Computed values

1. tetragonal BaZrN2 (space group P4/nmm), start: r²SCAN, carriers: electrons: G₀W₀@r2SCAN (remark: or more) G0W0 electron effective mass along the heaviest direction 50 m0